Simulation summary

An O atom (bonded to 3 In; 2.88 Å from the defect) at an O vacancy holding two H (charge 0; as two H on metals; the missing O was bonded to 3 In and 1 Ga; nearest metals In at 1.9 Å, In at 2.1 Å, Ga at 2.4 Å, In at 2.5 Å and In at 3.9 Å) in amorphous In-Ga-O with In:Ga = 1:1 was studied in LAK on r²SCAN geometries (remark: such values missed their lab check; a learned potential made the glass), where its quadrupole coupling C_Q of ¹⁷O equals 4.41 MHz.
Within LC-ωPBE-D3(BJ)/SMD//B3LYP-D4, the aqueous cleavage of the W-O bond of WO2(OH)-OWO2OH (a cluster model of WO3) by HF (2 further explicit waters, etchant at 1 mol/L, a path on which the metal first binds the new group) (remark: this method missed its lab check; includes the metal's uptake of water; the metal may hold too few waters; forms with a further bridge, which can be much lower, were left out) is found to have a Gibbs energy of the reactant complex relative to the separated reactants (25 °C) of -9.1 kJ/mol, a Gibbs energy of the first transition state relative to the separated reactants (W-F forms and H transfer, 25 °C) of -2.5 kJ/mol, a Gibbs energy of the first intermediate relative to the separated reactants (with the bond whole and a new group other than water on the metal, 25 °C) of -41.3 kJ/mol, a Gibbs energy of the second transition state relative to the separated reactants (2 H transfers, 25 °C) of 1.9 kJ/mol, a Gibbs energy of the second intermediate relative to the separated reactants (with the bond whole and a new group other than water on the metal, 25 °C) of -28.3 kJ/mol and a Gibbs energy of the product complex relative to the separated reactants (25 °C) of -22.6 kJ/mol.
A hydrogen interstitial defect next to an oxygen vacancy defect (H_i–Vac_O) in monoclinic HfO2 (No. 14) (3-coordinate O site, mean O–Hf bond length 2.08 Å, spin-only moments 1 μB (charge +2) and 0 μB (charge +1), charge +1 in a higher-lying local minimum) was studied in hybrid DFT (HSE06) (remark: one charge is never the lowest (negative U); the pair isn't bound at some charges; the host also self-traps holes; such energies were too low in their lab check), where its vertical emission energy if radiative (hole capture at charge +1) equals 2.91 eV and its vertical photoionization energy (hole release from charge +2) equals 4.99 eV.
NH2NH adsorbed on a (111) rhodium surface already carrying 1.9 ethylcyclopentadienyl ligands per square nanometer (in-plane cell area 1.57 nm²) was studied in rev-vdW-DF2 (remark: this method missed its lab check on clean surfaces), where its formation energy (against NH3(g) and H2(g)) equals 0.97 eV.